Computed values

| formula | space group | system | theory | remark | result |
|---|---|---|---|---|---|
| IGZO (InGaZnO4) | P2/m | vacancy-silicon pair (VIn–SiGa), Ga and Zn ordered in rows, charge -2, on the In site with 6 O at 2.15 to 2.21 Å, atom: O with 1 Zn at 1.89 Å and 2 In at 2.05 to 2.06 Å, 2.4 Å from the defect | PBEsol ΔSCF on r²SCAN geometries | such values missed their lab check | core-level O 1s binding-energy shift (relative to the same site in the perfect crystal) -1.46 eV; core-level O 1s binding-energy shift (relative to the mean over O's sites in the perfect crystal) -1.69 eV |
| (101) surface of α-cristobalite SiO2 with a single-silanol density of 4.9 nm⁻² | - | O atom (in CH3O3S; bonded to S) of the adsorbed product of the step OH* + MeSO3H → O3SMe* + H2O, surface coverage 0.61 nm⁻² | HSE06 ΔSCF on r²SCAN+rVV10 geometries | not checked against measurements; the product may have lower forms | core-level O 1s binding-energy shift (relative to O bonded to S in gaseous MeSO3H) -0.19 eV |